Computed values

| formula | space group | system | theory | remark | result |
|---|---|---|---|---|---|
| Ag4PbSb2 | R-3m | - | r2SCAN | - | formation energy 0.0 eV atom⁻¹ |
| BaBi4In4Sr | P-3m1 | - | PET-OMat-S (machine-learned potential) | without LO-TO splitting | ω_max(Γ) 156 cm⁻¹ |
| W2MoTe6 | - | sheet | LDA | - | ionization potential (IP) 5.0 eV |
| IPZr | P3m1 | - | LDA | without LO-TO splitting | ω_max(Γ) 325 cm⁻¹ |